AlO3Sc (R3c), at 2.5 GPa / DFT (PBEsol) / lattice constant a 5.048 Å / mass per unit volume 4.146 g/cm^3 / average nearest-neighbor distance 1.904 Å / average Sc-site bond length (6 nearest neighbors) 2.117 Å [observed: AlO3Sc (perovskite, Pnma) at ambient pressure: density = 4.28 g/cm³]
Hg4MgSeTe4 (I-4) / DFT (PBE) / formation energy -0.33 eV atom⁻¹
Bh CoPt (P-6m2), at 2 GPa / DFT (LDA) / calculated electronic band gap 0.00 eV [observed: CoPt (P4/mmm) at ambient pressure: band gap = 0 eV (metallic, no gap)]
N2SiZn (R-3m), -3% biaxial strain in the (0001) plane, other dimensions held / DFT (PBE) / frequency of the lowest Γ-point optical mode (negative values denote imaginary frequencies) 103.0 cm-1 / average ε∞ 6.589 / isotropically averaged refractive index n(λ → ∞) 2.567 / birefringence (ne − no) 0.247 [observed: N2SiZn (Pna21): refractive index = 2.179 (film, at 676.4 nm, in the basal plane, TE min guided mode, assumed to be n_x)]
Nb2S5 (I4/mmm), at 7.5 GPa / PET-OMat-S (machine-learned potential) (remark: doubtful: it relaxed to a cell whose proportions differ from the given one's by over 8%) / V/N 26.6 Å³ per atom
AsSb6SiZr10 (P-31m), +1% uniaxial strain along [0001] / DFT (LDA) / average DOS within approximately ±0.4 eV of the Fermi level 0.500 states/eV per atom / strain energy per atom 1.140 meV atom⁻¹ / uniaxial normal stress (compression negative) 1.720 GPa
sulvanite-type Cu3Se4Ta, +2.4% uniaxial strain along [111] / DFT (r2SCAN) / effective mass of electrons 1.06 m₀
Mn2NiS2Se (P3m1), +2% biaxial strain in the (11-20) plane / DFT (PBEsol) / strain perpendicular to the (11-20) plane -1.996 %